| formula | space group | case | method | remark | result |
|---|---|---|---|---|---|
| the aqueous equilibrium [Cr(H2O)6]³⁺ + F⁻ ⇌ [CrF(H2O)5]²⁺ + H2O | - | - | ωB97M-V/C-PCM//B3LYP-D4 with no outer waters | the same calculation in ωB97M-V/SMD missed its lab check | log10 of the binding constant at 25 °C 30.7 |
| amorphous In-Ga-Zn-O (In:Ga:Zn = 1:1:4) | - | In atom (bonded to 5 O; 2.77 Å from the defect) at an O vacancy (charge 0; the missing O was bonded to 1 In, 1 Ga and 1 Zn; nearest metals Ga at 1.4 Å, Zn at 1.5 Å, In at 2.8 Å, Ga at 3.3 Å and Zn at 3.5 Å) | r2SCAN | not checked against measurements; a learned potential made the glass; with the core hole its sign may differ | initial-state In 1s binding-energy shift (relative to its element's mean in the defect-free film) 0.12 eV; initial-state In 1s binding-energy shift (relative to the same atom without the defect) 0.07 eV |
| displacement of H₂O from [Au(H₂O)₄]³⁺ by NH₃ to form [Au(NH₃)(H₂O)₃]³⁺ in aqueous solution | - | - | ωB97M-V/SMD//B3LYP-D4 with 12 explicit outer waters plus a DLPNO-CCSD(T) correction found without them | the same calculation in ωB97M-V/SMD missed its lab check; the method's mean absolute error on like measurements is 2.3 log units | log10 of the binding constant at 25 °C 16.1 |
| AlH₃Cl* → AlH₃* + Cl* on Al/Sc-terminated Al₃Sc(111) | - | - | optB88-vdW//rev-vdW-DF2 | this method puts whole depositions too far uphill | reaction energy (each species adsorbed separately) -0.34 eV |
| the reaction Si(CH3)(OC(CH3)(CHC(CH3)(O)))* → SiOC(CH3)(CHC(CH3)(O))* + CH3* on Co(0001) | - | - | harmonic transition-state theory on optB88-vdW//rev-vdW-DF2 | the same calculation in rev-vdW-DF2 missed its lab check on barriers | log10 of the forward rate constant in s⁻¹ (200 °C) -5.0; log10 of the forward rate constant in s⁻¹ (300 °C) -1.9; log10 of the forward rate constant in s⁻¹ (400 °C) 0.4; log10 of the backward rate constant in s⁻¹ (300 °C, per site at unit coverages) 4.1 |
| clean strained Si(001)-(2×1), ε_∥ = −3.0% | - | reaction Si2H6(g) → SiH3* + SiH3* (dissociative adsorption; the two halves go to facing atoms of two dimer rows) at whichever two nearby dimer atoms give the lowest path (bare Si and bare Si), slab model with a 2.22 nm² lateral cell | rev-vdW-DF2//r2SCAN+rVV10 | not checked against measurements; a state with two lone dangling bonds may have a lower, spin-polarized form | reaction energy (from the separated reactants to the product) -1.65 eV |
| monoclinic (P21/c) ZrO2 with Cd on 3.12% of the cation sites and compensating vacancies on 1.56% of the O sites | - | stress-free, one quasi-random Zr31CdO63 cell | HSE06 on r2SCAN+rVV10 geometries | not checked against measurements | highest filled level relative to the polar Pca21 phase's (aligned at the anions) -0.09 eV; lowest empty level relative to the polar Pca21 phase's (aligned at the anions) 0.30 eV |
| β-Si₃N₄(0001) slab carrying 6.0 OH and 6.0 NH surface groups per nm² | - | reaction C3H9Si* + H2O → C3H10OSi + H* at a full inhibitor layer of (dimethylamino)trimethylsilane (bound by SiMe3(NMe2) + H* → SiC3H9* + C2H7N; 2.0 per nm²), 1.50 nm² of surface per supercell | optB88-vdW//r2SCAN+rVV10 | r2SCAN+rVV10 missed its lab check on layers' densities and losses; the slab has a lower form | activation barrier (from the adsorbed state) 1.48 eV; transition-state energy (relative to the separated reactants) 1.10 eV; reaction energy (from the separated reactants to the adsorbed products) -0.26 eV; reaction energy (from the separated reactants to the separated products) 0.72 eV; desorption energy of the gaseous product 0.98 eV |
| InGaZnO₄ in a low-density amorphous state at 4.75 g/cm³ | - | O atom (bonded to 2 In and 1 Ga; 3.41 Å from the defect) at an O vacancy (charge +2; the missing O was bonded to 2 In and 1 Ga; nearest metals Ga at 2.0 Å, In at 2.4 Å, Zn at 2.8 Å, Ga at 2.8 Å and In at 2.8 Å) | r2SCAN | not checked against measurements; a learned potential made the glass; includes a lasting rearrangement of the glass; without the cell's charged background, about 0.2 eV higher per unit of positive charge; with the core hole its sign may differ | initial-state O 1s binding-energy shift (relative to its element's mean in the defect-free film) -0.20 eV; initial-state O 1s binding-energy shift (relative to the same atom without the defect) 0.28 eV |
| amorphous In-Ga-Zn-O (In:Ga:Zn = 2:1:1) | - | O atom (bonded to 2 In and 1 Ga; 3.24 Å from the defect) at interstitial H (charge -1; as H on metal; nearest metals Ga at 1.6 Å, Zn at 2.4 Å, In at 2.7 Å, In at 3.3 Å and In at 3.3 Å) | HSE06 on r2SCAN geometries | such values missed their lab check; a learned potential made the glass; usually not the lowest form at this charge | quadrupole coupling C_Q of ¹⁷O 5.18 MHz |
| the gas-phase reaction CH2F2 → CH2F + F | - | - | optB88-vdW//PBE0-D3(BJ) | not checked against measurements | reaction enthalpy at 298 K 504.2 kJ/mol |
| Ba-substituted m-phase Hf₀.₅Zr₀.₅O₂ (P21/c) with a Ba cation fraction of 3.12% and a compensating O-vacancy fraction of 1.56% | - | on a (111) polar-phase template at +2% epitaxial strain, in its own energetically favored orientation, one Zr₁₆Hf₁₅BaO₆₃ quasirandom configuration | PBEsol | not checked against measurements | mean static permittivity (at fixed strain) 20.9; static permittivity normal to the film (at fixed strain, with its long axis at about 55° to the film's normal, its twofold axis at about 55° to the film's normal and the normal within its obtuse angle) 21.9; mean optical permittivity 5.28; lowest principal static permittivity (at fixed strain) 17.4; middle principal static permittivity (at fixed strain) 22.3; highest principal static permittivity (at fixed strain) 22.9 |
| C at the Σ9 (114)[1-10] symmetric tilt grain boundary in fcc Rh | - | one solute atom per 1.23 nm² | r2SCAN | not checked against measurements; the host has moments that may be an artifact; the fracture surfaces are metastable | free-surface segregation energy from an interstitial site in bulk Rh (negative if bound) (solute at its most stable site on either fracture surface) -1.39 eV |
| product complex of the gas-phase protolysis Ni(CH2CHCH2)Cp + HI → Ni(CH2CHCH2)I + CpH | - | in the singlet electronic state | r2SCAN-D4//ωB97X-D3(BJ) | not checked against measurements | enthalpy at 298 K relative to the separated reactants -59.5 kJ/mol |
| scission of SiCl₂I* into SiCl₂* and I* on the (011) face of IrSi terminated by Si (axes b < a < c) | - | - | rev-vdW-DF2 | - | Si-I distance in the transition state (breaking bond) 2.91 Å; magnitude of the transition state's imaginary frequency (rigid slab) 47 cm-1; net Bader charge on the adsorbate in the transition state 0.04 e; zero-point correction to the forward barrier -0.01 eV |
| monoclinic ZrO2 | P21/c | Cu migration by the interstitial mechanism, path: the lowest for long-range travel, charge +2 | r2SCAN | a rival form or path lies close; not checked against measurements | migration volume (positive if pressure raises the barrier) 5.4 Å³ |
| clean molybdenum (110) surface | - | reaction MoCl5 → MoCl4* + Cl* at a full inhibitor layer of HCOOH (bound by HCOOH → CHO2* + ½ H2; 7.2 per nm²), 1.54 nm² of surface per supercell | rev-vdW-DF2//r2SCAN+rVV10 | not checked against measurements; the inhibitors move aside, over an unknown barrier | transition-state energy (relative to the separated reactants) 0.82 eV; reaction energy (from the separated reactants to the adsorbed products) 0.72 eV |
| gas-phase DI process e⁻ + SiCl(NH₂) → 2e⁻ + SiCl⁺ + NH₂ | - | - | CCSD(T)//ωB97X-D3(BJ) | not checked against measurements | thermochemical threshold energy at 0 K 11.79 eV |
| diamond-cubic Ge | Fd-3m | As on Ge's site next to Ga on Ge's site, at the measured lattice, charge 0 | r2SCAN | such values missed their lab check; one k-point can split like atoms by about 0.3 eV | initial-state Ge 2p binding-energy shift from the perfect crystal (mean over 3 atoms 3.0 Å from the defect's centre) -0.33 eV; initial-state Ge 2p binding-energy shift from the perfect crystal (mean over 3 atoms 3.1 Å from the defect's centre) 0.35 eV; initial-state Ge 2p binding-energy shift from the perfect crystal (mean over 5 atoms 4.2 Å from the defect's centre) 0.06 eV; initial-state Ge 2p binding-energy shift from the perfect crystal (mean over 3 atoms 5.0 Å from the defect's centre) -0.07 eV |
| HfO₂ + 12.5 at.% La + 6.25 at.% W (cation basis), orthorhombic Pbca, antipolar | - | σ = 0, single SQS configuration, Hf₂₆La₄W₂O₆₄ | LDA | not checked against measurements | energy relative to the polar Pca21 phase -3.8 meV per formula unit |
| zinc-blende aluminum arsenide | - | Ga_Al defect, chemical potentials referenced to the elemental phases | HSE06 | not checked against measurements | formation energy with Fermi level in mid gap 0.34 eV; most stable charge with Fermi level in mid gap 0.00 e; formation energy with Fermi level at valence band top (charge 0) 0.34 eV |
| wurtzite-type AlN with calcium substituted on 4.17% and zirconium on 4.17% of the cation sites | - | unstressed single-domain crystal, disorder represented by a single Al₄₄Ca₂Zr₂N₄₈ quasirandom cell | r2SCAN | the same calculation in r2SCAN+rVV10 missed its lab check | piezoelectric constant d33 7.1 pm/V; piezoelectric constant d31 -2.8 pm/V; piezoelectric constant d15 -2.9 pm/V; piezoelectric constant d33,f of a clamped film (along c) 5.13 pm/V |
| amorphous In-Ga-Zn oxide (In:Ga:Zn = 3:1:2) | - | O atom (neighbours Zn at 1.93 Å (which has 4 O), Zn at 2.11 Å (4 O), In at 2.18 Å (5 O), In at 2.33 Å (5 O); 2.49 Å from the defect) at an O vacancy (charge +2; the missing O was bonded to 1 In and 3 Zn; nearest metals Zn at 2.2 Å, In at 2.3 Å, Zn at 2.5 Å, Zn at 2.5 Å and Zn at 3.4 Å) | r2SCAN | such values missed their lab check; a learned potential made the glass | quadrupole coupling C_Q of ¹⁷O 2.43 MHz; field-gradient asymmetry η 0.71 |
| monoclinic HfO2 | P21/c | N on O's site next to N on O's site, charge +1, spin 1/2, on the O site with 3 Hf at a mean 2.08 Å and the O site with 3 Hf at a mean 2.08 Å, about C1 symmetry, nucleus: N with 1 N at 1.36 Å and 2 Hf at 2.10 to 2.19 Å, part of the defect and with the most spin | r2SCAN on HSE06 geometries | in a test radical the isotropic part was over 25% off the all-electron value | isotropic ¹⁴N hyperfine coupling a 42.7 MHz; axial ¹⁴N hyperfine coupling b (A∥ = a + 2b) 30.7 MHz |